tetragonal Ti₃Re₂AuHg (No. 107)
functional: DFT-r2SCAN
theoretical density: 13.34 g/cc
decomposition energy ΔEd (compound minus competing phases): 24 meV atom⁻¹
E_coh: 5.12 eV/atom
D(EF): 0.36 per eV per atom